Compound & Space group & Case & Functional & Remark & D(E) averaged from about 0.4 eV below to about 0.4 eV above E$_F$ [states/eV per atom] \\
\hline
TaWTe$_4$ & P$\bar{6}$m2 & Sb-on-Te substitution (next to 3 Ta), x_Sb = 6.25% & optB88-vdW & doubtful: the average over energy may be far from the value at the Fermi level itself, and can even change the other way & 0.471 \\
WTaS2Se2 & P-6m2 & - & rev-vdW-DF2 & - & 0.359 \\